harmonic transition-state theory on rev-vdW-DF2 predicts that the reaction of adsorbed cyclo[C(CH₂CH)CHCHCHCH] with adsorbed O to adsorbed cyclo[C(CH₂C)CHCHCHCH] and OH on Ir(100) (remark: this method missed its lab check on barriers; a lower minimum lies just before the saddle) has a log10 of the forward rate coefficient in s⁻¹ per surface site at 200 °C, for unit coverages of the reactants of 9.3, a log10 of the forward rate coefficient in s⁻¹ per surface site at 300 °C, for unit coverages of the reactants of 9.9 and a log10 of the forward rate coefficient in s⁻¹ per surface site at 400 °C, for unit coverages of the reactants of 10.3.